| Crystal | Symmetry | Theory | Bulk modulus K [GPa] | experiment |
|---|---|---|---|---|
| CdVO3 | Pnma | r²SCAN+U | 95 | - |
| orthorhombic InS | Pnnm | r²SCAN+rVV10 | 34 | - |
| trirutile Cr2TeO6 | - | r²SCAN+U | 222 | - |
| CdSn2I6 | No. 148 | r²SCAN+rVV10 | 16 | - |
| GePN3 | No. 9 | r²SCAN | 121 | - |
| K2SiN2 | No. 72 | r²SCAN | 46 | - |
| Nd4NiSi3O13 | No. 173 | r²SCAN | 139 | - |
| NaBi2 | Cmmm | r²SCAN+rVV10 | 42 | - |
| Fe2AlSi | Fm-3m | r²SCAN | 241 | - |
| CsCl-type KI | - | r²SCAN+rVV10 | 17 | bulk modulus = 24.2 GPa (8-coordinate, high-pressure phase) |
| Li5TaO5 | C2/m | r²SCAN | 110 | - |
| Ba2FeSbO6 | No. 225 | r²SCAN+U | 157 | - |
| Al4SnGeTe2 | No. 121 | r²SCAN+rVV10 | 53 | - |
| K2LaMoO5 | No. 62 | r²SCAN | 75 | - |
| CsTaF6 | R-3 | r²SCAN+rVV10 | 20 | - |
| TaGeSi | No. 107 | r²SCAN | 175 | - |
| Li2BeSnTe4 | No. 7 | r²SCAN+rVV10 | 30 | - |
| TlBa3N3 | No. 176 | r²SCAN | 54 | - |
| HgGeSe | P21/m | r²SCAN+rVV10 | 29 | - |
| LaAgOTe | P4/mmm | r²SCAN | 68 | - |
| RbRaYWO6 | No. 216 | r²SCAN | 144 | - |
| Mg4Sn3O10 | No. 2 | r²SCAN | 153 | - |
| AlSbO4 | No. 113 | r²SCAN | 224 | - |
| Y2BiO2 | No. 139 | r²SCAN | 76 | - |
| BaAu2SiS4 | I222 | r²SCAN | 34 | - |
| bixbyite Al2O3 | Ia-3 | r²SCAN | 235 | Al2O3 (phase not stated): bulk modulus = 252.5 GPa |
| LiLuFeH6 | No. 216 | r²SCAN | 82 | - |
| BaSbI | P21/m | r²SCAN+rVV10 | 31 | - |
| NdPtSe3 | No. 63 | r²SCAN | 94 | - |
| InGaAlSb3 | No. 44 | r²SCAN+rVV10 | 53 | - |
| Li5Sr2Mg2O2F9 | No. 11 | r²SCAN | 81 | - |
| NiPtS2Br2 | No. 164 | r²SCAN+rVV10 | 39 | - |